According to r²SCAN+rVV10, a freestanding (011)-oriented HfO2 thin film 8 cation layers thick, cut from the ferroelectric orthorhombic Pca2_1 phase (polar c direction, ε∥ = +1.5% (biaxial), both faces bare) (remark: not checked against measurements) has an in-plane stress along the cell's 5.30 Å edge (of the equally strained bulk crystal, positive if tensile) of 6.23 GPa, an in-plane stress perpendicular to the cell's 5.30 Å edge (of the equally strained bulk crystal, positive if tensile) of 5.34 GPa and an in-plane shear stress magnitude along the cell's 5.30 Å edge (of the equally strained bulk crystal) of 0.01 GPa.